First-principles data

compound & space group & case & functional & nearest-neighbor Rh-Sb distance (charge state -2) [Å] & off-center displacement of Rh (charge state -2) [Å] \\
\hline
ordered Ga0.5Al0.5Sb & P-4m2 & gallium-site rhodium (Rh_Ga), ordered alloy & DD-RSH-CAM & 2.57 & 0.21 \\